First-principles data

WC predicts that Ti4NiRh (P4/mmm) (-2% biaxial strain in the (001) plane) (remark: doubtful: the average over energy may be far from the value at the Fermi level itself, and can even change the other way) has a N(E) within ~0.2 eV of EF of 0.708 states/eV per atom.
PBEsol+DMFT gives HoCoC (P4₂/mmc) (at 2.5 GPa) a highest long-lived on-site d-electron moment in the paramagnetic (PM) phase of 0.574 μB, a highest instantaneous on-site magnetic moment of the d electrons of 1.519 μB and a quasiparticle mass enhancement factor m*/mb of 2.072.
HISS predicts that NbRu₄Al₃ (Cmmm) ((100) plane strained biaxially by -1.6%) has a computed band-gap energy of 0.00 eV.
SevenNet-0 (machine-learned potential) gives Li₂BaNb₂O₇ (I4/mmm) an atomic volume of 12.6 Å^3/atom.
r²SCAN gives RbZn₄P₃ (R3̄m) an average electron effective mass of 0.30 mₑ.
SCAN+rVV10 predicts that PbB2O3F2 (P31m) has a formation enthalpy of -2.65 eV/atom.
MACE-MPA-0 (machine-learned potential) gives CrFe₃Se₄ (P4̄3m) an atomic volume of 19.4 Å^3/atom.
r²SCAN gives Mg₂TiAl (P4/mmm) a volumetric mass density of 2.804 g/cm^3, a mean nearest-neighbour (NN) spacing of 2.890 Å, a lattice parameter a of 4.087 Å, a unit-cell edge length c of 4.378 Å and an average Al-site bond length (12 nearest neighbors) of 2.960 Å.